First-principles data

tetragonal MoNbAl2 in P4/mmm by MS1 → volume 15.9 Å³ per atom